crystal; case; functional; remark; impurity segregation energy at the preferred site with respect to an interstitial position in bulk W (negative = exothermic) [eV]
N at the Σ5 symmetric tilt grain boundary with [001] tilt axis and (310) GB plane in bcc W; Γ = 1/0.79 atoms/nm²; DFT (PBEsol); the same calculation in r2SCAN missed its lab check; -2.38